{"compound": "a-InGaZnO4 at a low density of 5.24 g/cm³", "system": "In atom (with a share of the trapped electrons; neighbours O at 2.09, 2.18, 2.19 and 2.19 Å; nearest metal In at 2.86 Å; 2.59 Å from the defect) at interstitial H (charge -1; as a hydroxyl; nearest metals In at 2.6 Å, Zn at 2.6 Å, Ga at 3.0 Å, Ga at 3.0 Å and Ga at 3.1 Å)", "method": "HSE06 ΔSCF on r2SCAN geometries", "remark": "not checked against measurements; a learned potential made the glass; metals trap two of the electrons, and in HSE06 such forms are almost never as stable as charge +1; without the cell's charged background, about 0.2 eV higher per unit of positive charge", "core-electron binding energy shift ΔCEBE of In 3d from the In mean in the defect-free film [eV]": -0.45}